r2SCAN gives SnRh₃B (No. 166) a field gradient Vzz (Rh) of -6.44 ×10²¹ V/m², a field gradient's asymmetry (Rh) of 0.22, a field gradient Vzz (Sn) of 11.5 ×10²¹ V/m², a field gradient's asymmetry (Sn) of 0.00, a field gradient Vzz (B) of -0.57 ×10²¹ V/m² and a field gradient's asymmetry (B) of 0.00.
r2SCAN gives In₆Ag₂Sr (No. 123) a field gradient Vzz (Sr) of 3.36 ×10²¹ V/m², a field gradient's asymmetry (Sr) of 0.00, a quadrupole coupling size (Sr) of 24.8 MHz, a highest NQR line (Sr) of 4.13 MHz, a field gradient Vzz (Ag) of -7.86 ×10²¹ V/m² and a field gradient's asymmetry (Ag) of 0.00.
r2SCAN+rVV10 gives C12H12N4O4Zn (P-1) a field gradient Vzz (Zn) of -2.80 ×10²¹ V/m², a field gradient's asymmetry (Zn) of 0.87, a quadrupole coupling size (Zn) of 8.26 MHz and a highest NQR line (Zn) of 2.23 MHz.
r2SCAN+rVV10 gives Tl₅RbBr₆ (No. 12) a field gradient Vzz (Rb) of -0.24 ×10²¹ V/m², a field gradient's asymmetry (Rb) of 0.12, a quadrupole coupling size (Rb) of 0.788 MHz and a highest NQR line (Rb) of 0.395 MHz.
r2SCAN gives TcNa₃O₄ (No. 13) a field gradient Vzz (Tc) of -7.01 ×10²¹ V/m², a field gradient's asymmetry (Tc) of 0.08, a quadrupole coupling size (Tc) of 21.9 MHz and a highest NQR line (Tc) of 3.64 MHz.
r2SCAN predicts that NiFe₂Zr₈ (No. 12) has a field gradient Vzz (Fe) of 6.31 ×10²¹ V/m², a field gradient's asymmetry (Fe) of 0.07, a field gradient Vzz (Ni) of 2.40 ×10²¹ V/m², a field gradient's asymmetry (Ni) of 0.81, a quadrupole coupling size (Ni) of 9.40 MHz and a highest NQR line (Ni) of 5.19 MHz.
r2SCAN gives BiKTe₂O₈ (No. 15) a field gradient Vzz (K) of 0.57 ×10²¹ V/m², a field gradient's asymmetry (K) of 0.32, a quadrupole coupling size (K) of 0.829 MHz, a highest NQR line (K) of 0.421 MHz, a field gradient Vzz (Bi) of -8.92 ×10²¹ V/m² and a field gradient's asymmetry (Bi) of 0.57.
r2SCAN gives AgCe₂Li₃S₆ (No. 12) a field gradient Vzz (Ag) of 2.38 ×10²¹ V/m² and a field gradient's asymmetry (Ag) of 0.17.